{"compound": "Mg2FeTa2O8", "space_group": "C2/c, No. 15", "method": "r2SCAN+U", "distance to the next valence band of its spin [eV]": 0.00, "distance to the valence top of the other spin [eV]": 1.21}